## WC-type tantalum arsenide
DFT (r2SCAN) results
volume: 17.4 Å³ per atom

## PtSiSr (I41md, #109)
DFT (r2SCAN) results
formation energy: -0.97 eV per atom

## As2HgO8Zr (C2/m, #12)
DFT (r2SCAN) results
bulk modulus: 40 GPa

## germanium diphosphide (GeP2) (Pbam, #55)
DFT (r2SCAN) results
density: 3.29 g/cm³
cohesive energy: 3.57 eV/atom

## Br2Cu2La2Na (P-6m2, #187)
DFT (PBEsol) results
phonon-limited resistivity at 300 K along the best direction: 103.09 μΩ cm
ratio of the highest to the lowest resistivity by direction: 32.85
resistivity at 300 K of a square wire 8 nm wide: 123.8 μΩ cm

## Be4O13S3 (F-43c, #219)
r2SCAN+rVV10 results
density: 1.95 g/cm³
energy above competing phases: 48 meV/atom
cohesive energy: 5.16 eV/atom

## LaP6Rh6Sr4 (Im-3m, #229)
PBEsol, quasi-harmonic to first order results
mean linear thermal expansion at 300 K by PBEsol: 10.4 10⁻⁶/K
mean linear thermal expansion from 300 to 1000 K by PBEsol: 10.9 10⁻⁶/K
mean Grüneisen parameter at 300 K by PBEsol: 1.69
thermal pressure coefficient at 300 K by PBEsol: 3.58 MPa/K

## CaNiSiZn (Cmcm, #63), wavelength: 633, thickness: 10
DFT (PBEsol) results
yellowness b*: 16
chroma C*: 16
share of sunlight that a flat surface absorbs: 33 %
transmittance of daylight through a film 10 nm thick: 42 %
width of the hyperbolic range of photon energy: 0.00 eV
contrast of the reflectance between polarisations at 633 nm: 23 points

## Li2MgO2 (P-3m1, #164)
DFT (r2SCAN) results
static dielectric constant: 8.7

## B2LiNbO6 (R-3, #148)
DFT (r2SCAN) results
net magnetic moment: 0.00 μB per atom

## NiSiW (Cmcm, #63)
DFT (r2SCAN) results
density: 12.36 g/cm³
energy above competing phases: -74 meV/atom
cohesive energy: 6.18 eV/atom
states at Fermi level: 0.42 per eV per atom

## BaCaO6Ti2 (I4mm, #107)
a learned potential, harmonic, on a structure that the potential relaxed and DFT didn't results
lowest optical phonon at Γ (negative if imaginary) by a learned potential: -76 cm⁻¹
highest phonon at Γ without the LO shift by a learned potential: 841 cm⁻¹
lowest phonon among the waves that double the cell (negative if imaginary) by a learned potential: -18 cm⁻¹
most imaginary phonon (negative, or 0 if there is none) by a learned potential: -76 cm⁻¹
top of the phonon spectrum by a learned potential: 841 cm⁻¹

## GeSF2 (I-4m2), start: r²SCAN
GW (G0W0@r2SCAN) results
calculated band gap: 2.79 eV

## ThCr2Si2-type BaRh2As2 (I4/mmm)
DFT (PBEsol) results
density: 7.93 g/cm³
states at Fermi level: 0.63 per eV per atom

## CaCdLi (Imma, #74), wavelength: 633, thickness: 10
PBEsol, for the best-conducting or the mean polarisation results
energy of the lowest plasmon for the best-conducting or the mean polarisation: 9.26 eV

## I2OZr (Immm, #71)
hybrid DFT (HSE06) results
calculated band gap: 1.89 eV

## AuGaLi (F-43m, #216)
DFT (r2SCAN) results
density: 8.25 g/cm³
energy above competing phases: 137 meV/atom
cohesive energy: 2.97 eV/atom
states at Fermi level: 0.42 per eV per atom

## BaF6LuNa (P312, #149)
hybrid DFT (HSE06) results
calculated band gap: 8.63 eV

## AlBaBeI7 (P1, #1)
r2SCAN+rVV10 results
static dielectric constant: 5.7

## GeIr2LaSi (I4mm, #107)
DFT (r2SCAN) results
phonon-limited resistivity at 300 K along the best direction: 9.64 μΩ cm
ratio of the highest to the lowest resistivity by direction: 3.01
phonon-limited resistivity at 77 K by Ziman's formula in r2SCAN: 2.79 μΩ cm
rise of the phonon-limited resistivity with temperature at 300 K in r2SCAN: 0.37 % per K
Drude lifetime of the electrons at 300 K in r2SCAN: 16.9 fs
plasma energy in r2SCAN: 4.08 eV

## Fe2NaO4Zn (R-3m, #166)
DFT (r2SCAN) results
formation energy: -1.58 eV per atom

## lithium hexafluoroarsenate (LiAsF6) (R-3, #148)
r2SCAN+rVV10 results
formation energy: -2.63 eV per atom

## double perovskite CrO6OsSr2 (R-3, #148)
DFT (r2SCAN) results
mean electron effective mass: 1.93 electron masses

## BaPdAs2 (Cmcm)
r2SCAN+rVV10 results
net magnetic moment: 0.00 μB per atom

## Zr2CSe2 (P-3m1)
r2SCAN+rVV10 results
density: 5.92 g/cm³
energy above competing phases: 155 meV/atom
cohesive energy: 6.25 eV/atom
states at Fermi level: 0.24 per eV per atom

## Cs2MoO5Rb2 (C2, #5)
r2SCAN, of the electrons alone, at long wavelengths results
refractive index: 1.756
birefringence: 0.134

## BaMgSi (Pnma)
hybrid DFT (HSE06) results
net magnetic moment: 0.00 μB per atom

## gamma-PdCl2 (P21/c), gap: HSE06, wavelength: 589, thickness: 500
r2SCAN+rVV10 with independent particles and HSE06's gap results
electronic permittivity by independent particles: 5.39

## HfS4Sr2 (I4/mmm, #139)
r2SCAN+rVV10 results
density: 4.47 g/cm³
cohesive energy: 5.39 eV/atom

## ScInSi2Te6 (R3)
r2SCAN+rVV10 results
density: 5.24 g/cm³
cohesive energy: 3.69 eV/atom

## silver cadmium iodide (Ag2CdI4) (I-42m, #121)
r2SCAN+rVV10 results
lowest optical vibration at Γ: 31 cm⁻¹
highest vibration at Γ, with the longitudinal shift: 153 cm⁻¹
mean frequency of the polar vibrations: 68 cm⁻¹

## Mo2O8PbTl2 (R-3m, #166)
DFT (r2SCAN) results
density: 6.81 g/cm³
energy above competing phases: 25 meV/atom
cohesive energy: 4.94 eV/atom